DFT results

Calculations on carbon-site chlorine in 4H-silicon carbide (space group P6$_{3}$mc) (4H polytype, charge state -1, point group Cs) with HSE06 at r2SCAN's lattice yield a mean separation of the defect's chlorine atom from 2 neighbouring silicon atoms of 2.198 Å.